First-principles data

One He atom in a-SiN:H ([H] = 20 at.%, cell composition Si$_{44}$N$_{62}$H$_{26}$) (bottleneck in one glass cell, ring composition 10 Si + 10 N, center-to-nearest-atom distance 1.69 Å in the unperturbed host, shortest contact r(He···H) = 1.94 Å) was studied in r²SCAN+rVV10 (remark: the glass is a bond-switching model), where its hop length equals 5.2 Å, its max net atomic shift over the hop (glass atoms only) equals 0.0 Å, its single-hop migration barrier from the shallower site (coarser settings) equals 0.23 eV and its ΔE‡ for that one hop from the deeper to the shallower site (coarser settings) equals 0.38 eV.